{"compound": "CGeMoW", "space_group": "P3m1", "method": "GGA-PBEsol", "average volume per atom [Å^3/atom]": 12.8}
{"compound": "Se2TlY", "space_group": "R-3m", "method": "GGA-PBEsol", "static k value": 22.2}
{"compound": "antifluorite Li2S", "space_group": "Fm-3m", "method": "GGA-PBE", "GH [GPa]": 33.06, "Young's modulus (Voigt–Reuss–Hill average) [GPa]": 78.04, "single-crystal elastic constant C11 [GPa]": 84.19, "single-crystal elastic constant C12 [GPa]": 18.89, "single-crystal elastic constant C44 [GPa]": 33.34}
{"compound": "ceria (CeO2)", "space_group": "Fm-3m", "system": "+2% biaxial strain in the (001) plane", "method": "SevenNet-0 (machine-learned potential)", "lowest zone-center optical phonon frequency (negative if imaginary) [cm^-1]": 202.9}